First-principles data

[GGA-PBEsol] CSi2(110) (Imma, #74), 6.4 Å slab: electron affinity = 4.91 eV
[GGA-PBE] ZrTaCN(11-20) (P3m1, #156), 4.7 Å slab: E_vac − EF = 3.68 eV